rev-vdW-DF2//r2SCAN+rVV10 gives the reaction O-H* + Ru(dmpd)2 → O-Ru(dmpd)* + Hdmpd (Ru(dmpd)2 = bis(2,4-dimethylpentadienyl)ruthenium) at a full inhibitor layer of (dimethylamino)trimethylsilane (bound by SiMe3(NMe2) + H* → SiC3H9* + C2H7N; 2.8 per nm²) on amorphous SiO₂ surface with an OH density of 4.1 nm⁻² (1.45 nm² supercell) (remark: not checked against measurements; from a constrained structure, not a true saddle; one patch of a glass that a learned potential made; the slab has a lower form) an energy of the transition state with respect to the separated reactants of 2.89 eV, an activation barrier relative to the adsorbed state of 3.41 eV and an increase in TS energy caused by the inhibitor, relative to the uninhibited surface, each at its best site of 2.71 eV.

optB88-vdW//r2SCAN+rVV10 gives the reaction MoO2Cl2 → MoO2Cl* + Cl* at a full inhibitor layer of pyridine (bound by pyridine → C5H4N* + ½ H2; 4.5 per nm²), less one molecule per cell, on clean (100)-oriented TiN surface (1.78 nm² supercell) (remark: not checked against measurements; from a constrained structure, not a true saddle) an energy of the transition state with respect to the separated reactants of -1.50 eV and an increase in TS energy caused by the inhibitor, relative to the uninhibited surface, each at its best site of 1.98 eV.

rev-vdW-DF2//r2SCAN+rVV10 gives the reaction HfI4 → HfI4* (between the inhibitors) at a full inhibitor layer of (dimethylamino)trimethylsilane (bound by SiMe3(NMe2) → SiC5H14N* + ½ H2; 2.0 per nm²) on bare W(110) (1.48 nm² cell) (remark: not checked against measurements; the inhibitors move aside, over an unknown barrier; the top may be a constrained point on the way into the layer) an energy of the transition state with respect to the separated reactants of -0.24 eV and an activation barrier relative to the adsorbed state of 0.17 eV.

optB88-vdW//r2SCAN+rVV10 predicts that the reaction Mo(CO)6 → Mo(CO)5* + CO at a full inhibitor layer of butyl(dimethylamino)dimethylsilane (bound by SiMe2(nBu)(NMe2) + H* → SiC6H15* + C2H7N; 2.7 per nm²) on amorphous Al₂O₃ surface with an OH density of 7.2 nm⁻² (1.11 nm² supercell) (remark: not checked against measurements; from a constrained structure, not a true saddle; one patch of a glass that a learned potential made; the slab has a lower form) has an energy of the transition state with respect to the separated reactants of 5.14 eV and an activation barrier relative to the adsorbed state of 5.79 eV.

optB88-vdW//r2SCAN+rVV10 predicts that the reaction HfCpCl3 → Hf(C5H5)Cl2* + Cl* (HfCpCl3 = trichloro(cyclopentadienyl)hafnium) at a full inhibitor layer of (dimethylamino)trimethylsilane (bound by SiMe3(NMe2) → SiC5H14N* + ½ H2; 1.9 per nm²), less one molecule per cell, on clean Ru(0001) (1.57 nm² supercell) (remark: not checked against measurements; an unconfirmed saddle) has an energy of the transition state with respect to the separated reactants of -2.26 eV, an activation barrier relative to the adsorbed state of 0.20 eV and an increase in TS energy caused by the inhibitor, relative to the uninhibited surface, each at its best site of 0.02 eV.

r2SCAN+rVV10 gives the reaction [C5H7O2]* + Hf(NMe2)4 → NMe2* + [C5H7O2]Hf(NMe2)3 (Hf(NMe2)4 = tetrakis(dimethylamido)hafnium) at a full inhibitor layer of acetylacetone (enol) (bound by Hacac + NH2* → C5H7O2* + NH3; 3.4 per nm²), less one molecule per cell, on a-Si₃N₄ with 4.3 NH₂/nm² and 4.3 NH/nm² (1.16 nm² supercell) (remark: not checked against measurements; from a constrained structure, not a true saddle; its edge-sharing tetrahedra may be unusually reactive; one patch of a glass that a learned potential made; the slab has a lower form) an energy of the transition state with respect to the separated reactants of 2.94 eV and an activation barrier relative to the adsorbed state of 4.01 eV.

optB88-vdW//r2SCAN+rVV10 predicts that the reaction Hf(NMe2)4 → HfC8H24N4(H)* (in which the surface's O-H bond parts, with what it took from the surface in brackets; Hf(NMe2)4 = tetrakis(dimethylamido)hafnium) at a full inhibitor layer of hexanethiol (bound by HexSH + OH* → C6H13S* + H2O; 4.2 per nm²) on amorphous HfO2 with 6.7 OH per nm² (1.19 nm² cell) (remark: not checked against measurements; one patch of a glass that a learned potential made) has an energy of the transition state with respect to the separated reactants of 0.88 eV, an activation barrier relative to the adsorbed state of 1.90 eV and an increase in TS energy caused by the inhibitor, relative to the uninhibited surface, each at its best site of 3.16 eV.

r2SCAN+rVV10 predicts that the reaction [C4H9S]* + MoCp2H2 → H* + [C4H9S]MoH(C5H5)2 (MoCp2H2 = bis(cyclopentadienyl)dihydridomolybdenum) at a full inhibitor layer of butanethiol (bound by BuSH → C4H9S* + ½ H2; 5.9 per nm²) on clean Mo(110) (1.54 nm² supercell) (remark: not checked against measurements; a higher saddle may lie on the way; other bonds change too; the top may be a constrained point on the way into the layer) has an energy of the transition state with respect to the separated reactants of 4.87 eV.